Within WC, rock-salt hafnium nitride is found to have a density of states within about 0.2 eV of the Fermi level of 0.298 states/eV per atom and a mean Fermi velocity of 11.09 10⁵ m/s. ZrNb2MoN4 [P-3m1] (-2% biaxial strain in the (11-20) plane) was studied in PBEsol (remark: doubtful: the k-mesh, or the interpolation on it, may be too coarse), where its density of states within about 0.2 eV of the Fermi level equals 0.379 states/eV per atom. ZrSi [Cmmm] was studied in LDA, where its density of states within about 0.2 eV of the Fermi level equals 0.453 states/eV per atom and its mean Fermi velocity equals 4.923 10⁵ m/s. Sr₃Ca₃Au₂Hg₂ [Amm2, orthorhombic] (+2% (001) biaxial strain, out-of-plane dimension fixed) was studied in PBEsol (remark: doubtful), where its density of states within about 0.2 eV of the Fermi level equals 0.570 states/eV per atom. Pd₂Ag₃ [P4/mmm, tetragonal] was studied in WC, where its density of states within about 0.2 eV of the Fermi level equals 0.305 states/eV per atom. Be2TaVB2 [P-6m2] was studied in PBEsol, where its density of states within about 0.2 eV of the Fermi level equals 0.129 states/eV per atom. Ta₂NbSi₆ [C222, orthorhombic] (under biaxial strain of +2% in the (001) plane) was studied in r2SCAN, where its density of states within about 0.2 eV of the Fermi level equals 0.304 states/eV per atom, its energy relative to the unstrained cell equals 14.24 meV/atom and its mean in-plane stress, positive in tension equals 7.683 GPa. Within r2SCAN, rock-salt aluminum arsenide is found to have a density of states within about 0.2 eV of the Fermi level of 0.349 states/eV per atom, a mean Fermi velocity of 7.430 10⁵ m/s and an energy relative to the wurtzite structure of 357.7 meV/atom. Within r2SCAN, Na3Bi2 [C2/c] (+2.4% uniaxial strain along [100]) (remark: doubtful) is found to have a density of states within about 0.2 eV of the Fermi level of 0.290 states/eV per atom. W₂MoSi₆ [C2/m, monoclinic] was studied in LDA, where its density of states within about 0.2 eV of the Fermi level equals 0.093 states/eV per atom. Within PBEsol, ZrMnAu [C2/m, monoclinic] (under biaxial strain of -1% in the (010) plane) is found to have a density of states within about 0.2 eV of the Fermi level of 0.828 states/eV per atom, a spin polarisation near the Fermi level of 2.77 %, a largest spin moment on one atom of 3.099 μB, an energy relative to the unstrained cell of 1.503 meV/atom and a mean in-plane stress, positive in tension of -1.209 GPa. Within PBEsol, PtOTe [P3m1, trigonal] (remark: doubtful) is found to have a density of states within about 0.2 eV of the Fermi level of 0.117 states/eV per atom. AuAg2Sn [Amm2] (on the lattice of AuCu2Sn) was studied in PBE, where its density of states within about 0.2 eV of the Fermi level equals 0.243 states/eV per atom. AsTe₂I [Pmma, orthorhombic] was studied in WC, where its density of states within about 0.2 eV of the Fermi level equals 0.396 states/eV per atom. Within AM05, NaTl-type LiCd [Fd-3m] is found to have a density of states within about 0.2 eV of the Fermi level of 0.326 states/eV per atom, a mean Fermi velocity of 10.41 10⁵ m/s, a shear modulus (Hill average) of 18.20 GPa, a Young's modulus (Hill average) of 47.53 GPa, an elastic constant C11 of 47.58 GPa and an elastic constant C12 of 37.32 GPa. Within r2SCAN, GdPt3 [Pm-3m] is found to have a density of states within about 0.2 eV of the Fermi level of 0.646 states/eV per atom, a mean Fermi velocity of 4.256 10⁵ m/s, a spin polarisation near the Fermi level of 0.68 % and a largest spin moment on one atom of 6.793 μB. Within r2SCAN+D3(BJ), ZrTaSnSe₆ [P3m1, trigonal] is found to have a density of states within about 0.2 eV of the Fermi level of 0.292 states/eV per atom. Within PBEsol, zirconium nitride [F4̄3m, cubic] is found to have a density of states within about 0.2 eV of the Fermi level of 0.354 states/eV per atom and a mean Fermi velocity of 6.608 10⁵ m/s. Within PBEsol, Pt5Rh3 [I4/mmm] (+0.5% biaxial strain in the (001) plane) is found to have a density of states within about 0.2 eV of the Fermi level of 1.754 states/eV per atom, an energy relative to the unstrained cell of 0.797 meV/atom and a mean in-plane stress, positive in tension of 1.766 GPa. delafossite AgCrO2 [R-3m] was studied in PBEsol, where its density of states within about 0.2 eV of the Fermi level equals 0.593 states/eV per atom, its mean Fermi velocity equals 1.714 10⁵ m/s, its spin polarisation near the Fermi level equals 85.08 % and its largest spin moment on one atom equals 2.256 μB. Within LAK, Ga4N3Bi [P-4m2] is found to have a density of states within about 0.2 eV of the Fermi level of 0.239 states/eV per atom. A sheet of TaS2 was studied in r2SCAN, where its density of states within about 0.2 eV of the Fermi level equals 0.512 states/eV per atom and its mean in-plane Young's modulus of the sheet equals 96.70 N/m. SrBeTiPb₂ [P4/nmm, tetragonal] was studied in PBEsol, where its density of states within about 0.2 eV of the Fermi level equals 0.636 states/eV per atom, its spin polarisation near the Fermi level equals -13.33 % and its largest spin moment on one atom equals 0.869 μB. Within AM05, D019 MoCo₃ [P6₃/mmc, hexagonal] is found to have a density of states within about 0.2 eV of the Fermi level of 0.830 states/eV per atom, a spin polarisation near the Fermi level of -8.46 % and a largest spin moment on one atom of 0.344 μB.